CsCl-type YSb [Pm-3m] by LDA → density of states within about 0.2 eV of the Fermi energy 0.881 states/eV per atom
Al3CuCo3 [R3m] by HSE06 → density of states within about 0.2 eV of the Fermi energy 0.327 states/eV per atom, spin polarisation in the vicinity of the Fermi level -29.04 %, max. atomic spin moment ms 2.056 μ_B
ZrU2 [P6/mmm] by r2SCAN → density of states within about 0.2 eV of the Fermi energy 1.845 states/eV per atom, average Fermi velocity 2.095 10⁵ m/s
Sr2Pt6Si [C2/m], +3% uniaxial strain along [100] by HSE06 → density of states within about 0.2 eV of the Fermi energy 0.223 states/eV per atom, energy relative to the unstrained structure 7.662 meV per atom, applied uniaxial stress (σ > 0 for tension) 4.211 GPa
Mn4WTi5 [P4/mmm], under an applied pressure of 4 GPa by TASK → density of states within about 0.2 eV of the Fermi energy 1.030 states/eV per atom
SnCu4Sc [F-43m] by LDA (VWN) → density of states within about 0.2 eV of the Fermi energy 0.686 states/eV per atom
AgLi8 [I4/mmm] by HSE12s → density of states within about 0.2 eV of the Fermi energy 0.402 states/eV per atom
MoWNbSe6 [Cm], biaxially strained by -1% in the (010) plane by HSE06+D3(BJ) → density of states within about 0.2 eV of the Fermi energy 0.321 states/eV per atom
cubic triniobium tin, [001] axis strained uniaxially by +2.4% by r2SCAN → density of states within about 0.2 eV of the Fermi energy 1.132 states/eV per atom, energy relative to the unstrained structure 1.021 meV per atom, applied uniaxial stress (σ > 0 for tension) 2.941 GPa
CoPtBa2Sb2 [P-6m2] by HSEsol → density of states within about 0.2 eV of the Fermi energy 0.198 states/eV per atom, spin polarisation in the vicinity of the Fermi level -19.18 %, max. atomic spin moment ms 2.151 μ_B
D019 GaFe3 by AM05 → density of states within about 0.2 eV of the Fermi energy 0.644 states/eV per atom, spin polarisation in the vicinity of the Fermi level -9.80 %, max. atomic spin moment ms 2.193 μ_B; vs observed: GaFe3 (Fm-3m): ordered moment = 1.5 μB (for Fe, 298 K, site A)
In3Al2N4Sb [R3m] by r2SCAN → density of states within about 0.2 eV of the Fermi energy 0.109 states/eV per atom